Computed values

rhombohedral MoS2(0001) deposited on cubic InAs(110), lattice match 2 | r2SCAN+rVV10 with HSE06 band edges | barrier height for holes going from MoS2 to InAs -0.455 eV | barrier height for electrons going from InAs to MoS2 0.665 eV
GeBi2Te4 on CdI2 | r2SCAN+rVV10 with HSE06 band edges (remark: this method failed a lab check: barrier for holes) | barrier height for holes going from CdI2 to GeBi2Te4 -1.33 eV
trigonal Zr5Te6(10-11)/cubic LaP(100) stack | r2SCAN+rVV10 with HSE06 band edges (remark: this method failed a lab check: a barrier's change between two metals on one substrate) | barrier height ΦBn -0.402 eV | barrier height ΦBp 0.476 eV
orthorhombic PdGe(101)/cubic PbS(111) stack | r2SCAN+rVV10 | shortest interfacial contact distance 2.41 Å | interface dipole barrier 0.842 eV
CsCl-type LiTl(110)/bcc Ta(110) stack | r2SCAN+rVV10 | work of separation (WoS) 2.31 J/m^2 | shortest interfacial contact distance 2.86 Å | work function difference (LiTl minus Ta) -1.31 eV
tetragonal Mn3Ga(001)/hexagonal MoS2(0001) stack | r2SCAN+rVV10 (remark: this method failed a lab check: work of separation) | work of separation (WoS) 1.20 J/m^2
NbN(001) (rock salt structure) covered by Ag(001) | r2SCAN+rVV10 | interfacial cleavage energy 1.57 J/m^2 | W_adh (upper limit 2 × metal surface energy) 1.57 J/m^2 | wetting angle 77.9 ° | interface spacing 2.42 Å
P42/mnm IrO2(100) on R3m Sb2TeSe2(0001) | r2SCAN+rVV10 | shortest interfacial contact distance 2.01 Å